First-principles data

Ta2W3Si10 (I4/mmm), (105) surface by r2SCAN => surface energy σ 2.2 J/m^2
LiMoOCl2F3 (P-1), (010) surface by r2SCAN+rVV10 => surface energy σ 0.3 J/m^2
WAlB (Cmcm), (010) surface by PBEsol => surface energy σ 2.1 J/m^2
InGeS3 (P-31m), (0001) surface by r2SCAN+rVV10 => surface energy σ 0.1 J/m^2
Nb2Ni (I4/mcm), (211) surface, no spin by r2SCAN => surface energy σ 2.5 J/m^2
Co<sub>3</sub>Ru (P-6m2), (10-10) facet by r2SCAN => surface energy σ 2.3 J/m^2
As<sub>10</sub>Ru<sub>4</sub>Sb<sub>2</sub>Th (C2/m), (100) facet by r2SCAN (remark: may be polar) => surface energy σ 1.1 J/m^2
PbS<sub>5</sub> (P2<sub>1</sub>/m), (102) facet by r2SCAN+rVV10 => surface energy σ 0.2 J/m^2